{"formula": "Sc₆Ga₂N", "sg": "Fm3̄m, No. 225", "case": "(001) biaxial strain, ε = +0.5%", "xc": "OFR2", "density of states within about 0.2 eV of the Fermi level [states/eV per atom]": 0.939}
{"formula": "BaAuZn₂Sn", "sg": "I4mm, No. 107", "xc": "WC", "density of states within about 0.2 eV of the Fermi level [states/eV per atom]": 0.405}
{"formula": "Ta₃WCo₂", "sg": "Fmm2, No. 42", "xc": "DFT (PBEsol)", "density of states within about 0.2 eV of the Fermi level [states/eV per atom]": 0.866, "shear modulus (Hill average) [GPa]": 98.85, "Young's modulus (Hill average) [GPa]": 263.1, "Poisson's ratio (Hill average)": 0.331, "longitudinal speed of sound in a polycrystal [km/s]": 4.966, "transverse speed of sound in a polycrystal [km/s]": 2.495}
{"formula": "cubic BaMoO₃", "case": "under uniaxial strain of -1% in the [111] direction", "xc": "DFT (r2SCAN)", "density of states within about 0.2 eV of the Fermi level [states/eV per atom]": 0.379, "energy relative to the unstrained cell [meV/atom]": 1.000, "uniaxial stress, positive in tension [GPa]": -2.451}
{"formula": "Mo₃CuAl₂", "sg": "P2/m, No. 10", "xc": "DFT (r2SCAN)", "density of states within about 0.2 eV of the Fermi level [states/eV per atom]": 0.486, "Drude plasma energy (mean over directions) [eV]": 5.625, "resistivity times mean free path, ρλ (mean over directions) [10⁻¹⁶ Ω m²]": 10.25}
{"formula": "EuMn2P2", "sg": "P-3m1", "case": "on the lattice of EuMn2As2", "xc": "r²SCAN+SOC", "density of states within about 0.2 eV of the Fermi level [states/eV per atom]": 0.999, "largest spin moment on one atom [μB]": 6.413, "largest orbital moment on one atom, in size [μB]": 0.334}
{"formula": "ordered GaTe₀.₅Se₀.₅", "sg": "P4mm, No. 99", "xc": "DFT-LDA", "density of states within about 0.2 eV of the Fermi level [states/eV per atom]": 0.380, "mean Fermi velocity [10⁵ m/s]": 8.993}
{"formula": "LaV2Si2C", "sg": "P4/mmm", "case": "on the lattice of LaMo2Si2C", "xc": "DFT (r2SCAN)", "density of states within about 0.2 eV of the Fermi level [states/eV per atom]": 0.659, "Drude plasma energy (mean over directions) [eV]": 2.465, "Drude plasma energy (in the basal plane) [eV]": 2.508, "Drude plasma energy (along c) [eV]": 2.377, "resistivity times mean free path, ρλ (mean over directions) [10⁻¹⁶ Ω m²]": 24.48, "resistivity times mean free path, ρλ (in the basal plane) [10⁻¹⁶ Ω m²]": 21.98}
{"formula": "TaZnSi₂", "sg": "P4/mmm, No. 123", "case": "in the TaZnAl₂ lattice", "xc": "MS1", "density of states within about 0.2 eV of the Fermi level [states/eV per atom]": 0.625}
{"formula": "SrLaAg₂Ge₂", "sg": "P3̄m1, No. 164", "xc": "DFT (PBEsol)", "remark": "doubtful: it relaxed to a cell whose proportions differ from the given one's by over 8%", "density of states within about 0.2 eV of the Fermi level [states/eV per atom]": 0.634, "shear modulus (Hill average) [GPa]": 33.02, "Young's modulus (Hill average) [GPa]": 83.72, "elastic constant C11 [GPa]": 130.8, "elastic constant C12 [GPa]": 37.91, "elastic constant C13 [GPa]": 43.54}
{"formula": "CaCuF₆", "sg": "R3̄, No. 148", "xc": "MS1", "remark": "doubtful: the average over energy may be far from the value at the Fermi level itself, and can even change the other way", "density of states within about 0.2 eV of the Fermi level [states/eV per atom]": 0.643}
{"formula": "SrCu₂Si", "sg": "P6₃/mmc, No. 194", "xc": "r²SCAN+SOC", "density of states within about 0.2 eV of the Fermi level [states/eV per atom]": 0.325}
{"formula": "Co₄Ni", "sg": "Immm, No. 71", "xc": "DFT-LDA", "density of states within about 0.2 eV of the Fermi level [states/eV per atom]": 1.173, "spin polarisation near the Fermi level [%]": -71.53, "largest spin moment on one atom [μB]": 1.608}
{"formula": "Hf₄IrAu", "sg": "P4/mmm, No. 123", "case": "under uniaxial strain of +2% in the [001] direction", "xc": "DFT (r2SCAN)", "density of states within about 0.2 eV of the Fermi level [states/eV per atom]": 0.472, "energy relative to the unstrained cell [meV/atom]": 2.693, "uniaxial stress, positive in tension [GPa]": 2.026}
{"formula": "Pd₄CuIn₃", "sg": "P4/mmm, No. 123", "xc": "MS1", "density of states within about 0.2 eV of the Fermi level [states/eV per atom]": 0.346}
{"formula": "PtPb₃SeTe₃", "sg": "R3m, No. 160", "xc": "DFT (r2SCAN)", "density of states within about 0.2 eV of the Fermi level [states/eV per atom]": 0.410}
{"formula": "Pt₂CuZn", "sg": "P4/mmm, No. 123", "xc": "DFT (r2SCAN)", "density of states within about 0.2 eV of the Fermi level [states/eV per atom]": 0.406, "mean Fermi velocity [10⁵ m/s]": 6.470, "Drude plasma energy (mean over directions) [eV]": 6.690, "Drude plasma energy (in the basal plane) [eV]": 6.495, "Drude plasma energy (along c) [eV]": 7.064, "resistivity times mean free path, ρλ (mean over directions) [10⁻¹⁶ Ω m²]": 9.646}
{"formula": "CoNiGeSi", "sg": "Pmn2₁, No. 31", "case": "in the IrNiGeSi lattice", "xc": "HSE03+SOC", "remark": "doubtful", "density of states within about 0.2 eV of the Fermi level [states/eV per atom]": 0.154}
{"formula": "Zr₂SnSe₃Te₃", "sg": "P3m1, No. 156", "case": "in the Zr₂TiSe₃Te₃ lattice", "xc": "hybrid DFT (HSE06)", "density of states within about 0.2 eV of the Fermi level [states/eV per atom]": 0.205}
{"formula": "Zr3CuZn2", "sg": "P4mm", "xc": "DFT (r2SCAN)", "density of states within about 0.2 eV of the Fermi level [states/eV per atom]": 0.617, "Drude plasma energy (mean over directions) [eV]": 3.158, "Drude plasma energy (in the basal plane) [eV]": 3.256, "Drude plasma energy (along c) [eV]": 2.951, "resistivity times mean free path, ρλ (mean over directions) [10⁻¹⁶ Ω m²]": 22.07, "resistivity times mean free path, ρλ (in the basal plane) [10⁻¹⁶ Ω m²]": 19.88}
{"formula": "PtAg", "sg": "R3̄m, No. 166", "case": "in the PtPd lattice", "xc": "r²SCAN+rVV10", "density of states within about 0.2 eV of the Fermi level [states/eV per atom]": 0.345, "mean Fermi velocity [10⁵ m/s]": 9.379}
{"formula": "TaCo₅", "sg": "Cmmm, No. 65", "case": "in the TaRh₅ lattice", "xc": "WC", "density of states within about 0.2 eV of the Fermi level [states/eV per atom]": 1.265, "spin polarisation near the Fermi level [%]": -67.97, "largest spin moment on one atom [μB]": 1.630}
{"formula": "Ti₃Se", "sg": "Cmcm, No. 63", "case": "in the Ti₃S lattice", "xc": "DFT (PBEsol)", "density of states within about 0.2 eV of the Fermi level [states/eV per atom]": 0.705}
{"formula": "ZrMo₃C₂N₂", "sg": "Pmmm, No. 47", "xc": "hybrid DFT (HSE06)", "density of states within about 0.2 eV of the Fermi level [states/eV per atom]": 0.514}